Calculated properties

An In atom (bonded to 5 O; 2.56 Å from the defect) at interstitial H (charge -1; as H on metal; nearest metals Zn at 1.7 Å, Zn at 1.7 Å, In at 2.6 Å, Ga at 3.3 Å and Zn at 3.3 Å) in amorphous InGaZnO4 was studied in r²SCAN (remark: not checked against measurements; a learned potential made the glass; usually not the lowest form at this charge; without the cell's charged background, about 0.2 eV higher per unit of positive charge; with the core hole its sign may differ), where its initial-state In 1s binding-energy shift (relative to its element's mean in the defect-free film) equals 0.35 eV and its initial-state In 1s binding-energy shift (relative to the same atom without the defect) equals -0.04 eV.